## clean Ta(110), surface Ta atom (bonded to 10 Ta, and to 2 O of the adsorbate; 0.1 Å above the adsorbate-free surface's top heavy atom) beside intact adsorbed HCOOH, coverage = 0.81/nm2
r2SCAN ΔSCF on r2SCAN+rVV10 geometries results
BE(Ta 4f7/2) relative to the Fermi edge with single-line experimental calibration: 22.38 eV
XPS chemical shift of Ta 4f7/2 from the substrate component: 0.81 eV
initial-state component of the Ta 4f7/2 binding energy shift with respect to the substrate line: 0.94 eV
Ta 4f7/2 final-state shift vs. the substrate line: -0.13 eV

## clean (100) facet of the cubic polymorph of TaN (distorted structure), surface Ta atom (bonded to 4 N, and to O of the adsorbate; 0.1 Å below the adsorbate-free surface's top heavy atom) beside adsorbed atomic O, coverage = 0.65/nm2
r2SCAN ΔSCF on r2SCAN+rVV10 geometries results
remark: its lab check passed, but had no case like this; the thin slab distorts; the surface is metastable, as it has a lower form; a lower magnetic state wasn't used; the slab is probably too thin, so it may be 0.4 eV off; its calibration, in a metal, may not carry over; a bond of the surface opens
BE(Ta 4f7/2) relative to the Fermi edge with single-line experimental calibration: 24.19 eV